LAK + Landauer transport gives grain-boundary Si in bcc W (Σ5 (001) twist) (W-site substitution, solute areal density 1.0 nm⁻²) (remark: the same calculation in r2SCAN missed its lab check on pure metals' clean boundaries; may not be converged) a segregation-induced change in GB specific resistance of -0.24 fΩ m², a RA product of 2.05 fΩ m², a mean reflection coefficient for electrons of 61.6 % and a conductance per area from the Landauer formula of 0.3001 ×10¹⁵ S/m².

LAK + Landauer transport gives Zn at the Σ11 [1-10] symmetric tilt grain boundary with (332) boundary plane in fcc Cu (Cu-site substitution, solute areal density 0.83 nm⁻²) (remark: the same calculation in r2SCAN missed its lab check on pure metals' clean boundaries; may not be converged) a segregation-induced change in GB specific resistance of -0.005 fΩ m², a RA product of 0.182 fΩ m², a mean reflection coefficient for electrons of 16.9 % and a conductance per area from the Landauer formula of 0.9308 ×10¹⁵ S/m².

PBEsol + Landauer transport gives W occupying Ni sites at a symmetric tilt boundary in CsCl-type NiAl (Σ = 5, boundary plane (210), tilt axis [001]) (solute concentration per unit boundary area: 2.73 nm⁻²) (remark: the same calculation in r2SCAN missed its lab check on pure metals' clean boundaries; the solute changed the boundary's structure; may not be converged) a segregation-induced change in GB specific resistance of 0.424 fΩ m², a RA product of 1.21 fΩ m², a mean reflection coefficient for electrons of 55.3 % and a conductance per area from the Landauer formula of 0.4579 ×10¹⁵ S/m².

PBEsol with spin–orbit coupling + Landauer transport predicts that the N-doped Σ3 (112)[1-10] symmetric tilt grain boundary of fcc Ir (interstitial solute, areal density 5.52 nm⁻²) (remark: the same calculation in r2SCAN missed its lab check on pure metals' clean boundaries; the solute changed the boundary's structure; may not be converged) has a segregation-induced change in GB specific resistance of 0.072 fΩ m², a RA product of 0.674 fΩ m², a mean reflection coefficient for electrons of 56.2 % and a conductance per area from the Landauer formula of 0.8334 ×10¹⁵ S/m².

LAK + Landauer transport gives the C54 TiSi2 (131) twin boundary with Sn substituting for Si (coverage of 2.74 solute atoms per nm², with c the longest axis and a the shortest) (remark: the same calculation in r2SCAN missed its lab check on pure metals' clean boundaries; may not be converged) a segregation-induced change in GB specific resistance of -0.21 fΩ m², a RA product of 1.70 fΩ m², a mean reflection coefficient for electrons of 51.7 % and a conductance per area from the Landauer formula of 0.3037 ×10¹⁵ S/m².